According to HSEsol, In3GaSbAs3 in Pm (remark: doubtful: the step to a band edge, which was taken from another method's bands, may not hold here) has a calculated band gap of 0.0 eV.
According to HSE03, SnPbGe2Se4 in Pm (+2.25% biaxial strain in the (001) plane, other dimensions held) has a calculated band gap of 1.0 eV.